Computed values

HISS gives an O vacancy near the interface of orthorhombic HfO2(100) on amorphous SiO2 (3.3 Å into the amorphous SiO2 from interface 2, at a site bonded to 2 Si) (remark: one site in one model; the same calculation in HSE06 missed its lab check) a thermodynamic transition level (+2/0) with respect to the valence band maximum of orthorhombic HfO$_{2}$ of 2.15 eV.